formula	space group	case	functional	remark	result
SnCuAg (001)	I4/mmm	13.3 Å slab	GGA-PBEsol	-	average nearest-neighbour interatomic distance 2.689 angstrom; separation of the film's two opposite outermost atomic planes 11.20 angstrom; shortest interatomic distance d_min 2.585 angstrom
orthorhombic NiTiSi (100)	-	6.1 Å slab	GGA-PBEsol	-	average nearest-neighbour interatomic distance 2.331 angstrom; separation of the film's two opposite outermost atomic planes 5.708 angstrom; shortest interatomic distance d_min 2.210 angstrom
RhAsI	P3m1	2D sheet, N = 2 layers	PBE+D3(BJ)	-	average nearest-neighbour interatomic distance 2.550 angstrom; vertical distance between the top and bottom atoms 8.192 angstrom; average interlayer spacing 5.374 angstrom
BaCuP	P63/mmc	(11-20) surface, 8.5 Å film	GGA-PBE	-	average nearest-neighbour interatomic distance 2.569 angstrom; separation of the film's two opposite outermost atomic planes 6.654 angstrom; shortest interatomic distance d_min 2.250 angstrom
AlTh2	-	(101)-cut slab, ≈11 Å thick, Th → Sc substitution at the outermost Th sites	GGA-PBEsol	-	average nearest-neighbour interatomic distance 2.991 angstrom; vertical distance between the top and bottom atoms 9.160 angstrom; distance from a substituted site to the nearest host atom in the film 2.818 angstrom
GeHfO4	P21/m	(010) surface, 7.8 Å film	GGA-PBEsol	-	average nearest-neighbour interatomic distance 1.811 angstrom; separation of the film's two opposite outermost atomic planes 6.160 angstrom; shortest interatomic distance d_min 1.732 angstrom
SbGaSe2Te	R3m	2D sheet, N = 3 layers	PBE+D3(BJ)	-	average nearest-neighbour interatomic distance 2.758 angstrom; vertical distance between the top and bottom atoms 25.45 angstrom; average interlayer spacing 9.421 angstrom
TaP4	P4/mmm	(101) surface, 8.1 Å film	GGA-PBEsol	-	average nearest-neighbour interatomic distance 2.247 angstrom; separation of the film's two opposite outermost atomic planes 6.361 angstrom; shortest interatomic distance d_min 2.122 angstrom
CrTaC2	R-3m	(10-10) surface, 4.4 Å film	GGA-PBEsol	-	average nearest-neighbour interatomic distance 1.973 angstrom; separation of the film's two opposite outermost atomic planes 3.891 angstrom; shortest interatomic distance d_min 1.848 angstrom
phenacite-type Ge3N4 (0001)	-	4.6 Å slab	GGA-PBEsol	-	average nearest-neighbour interatomic distance 1.804 angstrom; separation of the film's two opposite outermost atomic planes 3.878 angstrom; shortest interatomic distance d_min 1.750 angstrom
Ni2Co3 (001)	C2/m	11.6 Å slab	GGA-PBEsol	-	average nearest-neighbour interatomic distance 2.398 angstrom; separation of the film's two opposite outermost atomic planes 10.68 angstrom; shortest interatomic distance d_min 2.355 angstrom
ScAlO3	P3m1	2D sheet, N = 4 layers	PBE+D3(BJ)	-	average nearest-neighbour interatomic distance 1.865 angstrom; vertical distance between the top and bottom atoms 24.76 angstrom; average interlayer spacing 6.789 angstrom
Al4Co (10-11)	R-3m	4.9 Å slab	GGA-PBE	-	average nearest-neighbour interatomic distance 2.465 angstrom; separation of the film's two opposite outermost atomic planes 3.797 angstrom; shortest interatomic distance d_min 2.360 angstrom
NiFeB2 (010)	P21/m	6.0 Å slab	GGA-PBEsol	doubtful	average nearest-neighbour interatomic distance 1.909 angstrom; separation of the film's two opposite outermost atomic planes 4.436 angstrom; shortest interatomic distance d_min 1.752 angstrom
NiAs-type BiNi (10-10)	-	7.1 Å slab	GGA-PBEsol	-	average nearest-neighbour interatomic distance 2.572 angstrom; separation of the film's two opposite outermost atomic planes 5.785 angstrom; shortest interatomic distance d_min 2.489 angstrom
HfTiN2Cl2	P21/m	sheet, 2 layers	PBE+D3(BJ)	-	average nearest-neighbour interatomic distance 2.191 angstrom; vertical distance between the top and bottom atoms 13.65 angstrom; average interlayer spacing 7.928 angstrom